Simulation summary

Task: estimate the transition-state theory on optB88-vdW//r2SCAN+rVV10 result for the reaction Ru(EtCp)(NC4H4) → Ru(EtCp)* + NC4H4* (Ru(EtCp)(NC4H4) = (ethylcyclopentadienyl)(pyrrolyl)ruthenium) at a full inhibitor layer of acetic acid (bound by AcOH → C2H3O2* + ½ H2; 7.6 per nm²), less one molecule per cell, on bare Ru(0001) (1.57 nm² cell, gas at 10 Pa) (remark: not checked against measurements; a surface atom is drawn up, over an unknown barrier; an inhibitor lifts off the surface, over an unknown barrier; from a constrained structure, not a true saddle; includes a rearrangement of the surface; the inhibitors move aside, over an unknown barrier; with estimated vibrations).
Answer: log10 of the first-order rate constant for reaction of the adsorbed species, in s⁻¹, at 250 °C -54.4

Task: estimate the a collision-limit estimate on r2SCAN-D4//PBE0-D3(BJ) result for the gas-phase reaction WF5(NEt2) → WF5 + NEt2 (remark: not checked against measurements).
Answer: log₁₀ of the upper-bound high-pressure-limit rate coefficient in s⁻¹ at 200 °C -13.8, log₁₀ of the upper-bound high-pressure-limit rate coefficient in s⁻¹ at 300 °C -7.8 and log₁₀ of the upper-bound high-pressure-limit rate coefficient in s⁻¹ at 400 °C -3.6

Q: What does r2SCAN meta-GGA give for a single Cl-for-O substitution in an amorphous oxide with cation composition In:Ga:Zn = 4:2:3 (nearest neighbors of the original O atom: Ga (1.82 Å), Zn (1.97 Å), Zn (2.02 Å), In (2.26 Å)) (remark: a learned potential made the glass; not checked against measurements; one site in one model; includes a lasting rearrangement of the glass)?
A: The reaction energy for filling the oxygen vacancy with ½Cl2 (charge state 0 → +1, Fermi level at the CBM, negative if favorable) is -2.18 eV and the reaction energy for filling the oxygen vacancy with ½Cl2 (charge state +2 → +1, Fermi level at the CBM, negative if favorable) is -1.30 eV.

Task: estimate the HSE06 on r2SCAN+rVV10 geometries result for tetragonal (P42/nmc) HfO2 with Si on 6.25% of the cation sites and uncompensated vacancies on 3.12% of the O sites (stress-free, one quasi-random Hf30Si2O62 cell) (remark: not checked against measurements).
Answer: calculated bandgap energy (counting any defect levels) 1.92 eV

Q: What does r2SCAN+rVV10//rev-vdW-DF2 give for HCOOH* → HCOO* + H* on Cu(111) (remark: not checked against measurements)?
A: The energy of reaction with all species adsorbed separately is -0.61 eV.

Q: What does r2SCAN meta-GGA give for F on O's site in amorphous In-Ga-Zn oxide (In:Ga:Zn = 2:1:1) (charge -1, as a fluoride ion, with two electrons trapped near it, with F bonded to Ga at 1.94 Å, Ga at 2.00 Å) (remark: a learned potential made the glass; in a larger cell the conduction band may take its electrons)?
A: The maximum harmonic wavenumber ν̃_max of the defect atoms, host held fixed is 387 cm-1 and the Bader charge q_Bader of that F is -0.80 e.

Q: What does r2SCAN molecular dynamics give for the recoil ejection of NH from the surface of rearranged form of amorphous Si3N4 with NH2 and NH (kick along the outward normal to the group NH as a whole, which has 2 N-Si bonds to the surface and whose N lies 2.12 Å below the highest atom, 1.16 nm² cell at 0 K) (remark: not checked against measurements; a learned potential made the glass)?
A: The estimated residual outward kinetic energy of NH after escape, for a recoil energy of 10.53 eV is 0.67 eV.

Q: What does ωB97M(2) with measured sublimation enthalpies and rev-vdW-DF2's formation energy of the solid give for the reaction CoH(PF3)4(g) + SiCl4(g) + 3/2 H2(g) → CoSi(s) + 4 PF3(g) + 4 HCl(g) (remark: the same calculation in ωB97M-V missed its lab check)?
A: The change in enthalpy on reaction, ΔH, at 298 K is 5.82 eV.